First-principles data

| Compound | Case | Theory | Remark | (+4/+2) charge transition level above the VBM of amorphous In3GaZn2O8 [eV] | (+2/0) charge transition level above the VBM of amorphous In3GaZn2O8 [eV] |
|---|---|---|---|---|---|
| substitutional Si on an Hf site near the amorphous HfO2/amorphous In3GaZn2O8 interface | d = 2.5 Å from interface 1 into a-HfO2, local coordination 8 × O | HISS | one site in one model; involves a charge at which the stack's own anions bond to each other; not converged with the cell's size; the same calculation in HSE06 missed its lab check | 0.68 | 1.52 |